First-principles data

Task: estimate the HSE06 on r2SCAN geometries result for an O atom (bonded to 3 In and 1 Zn at 2.04 to 2.20 Å) in InGaZnO$_4$ with an amorphous structure (sample 3, generated by quenching, no defect introduced) (remark: such values missed their lab check; a learned potential made the glass).
Answer: ¹⁷O quadrupole coupling constant (C_Q) 1.85 MHz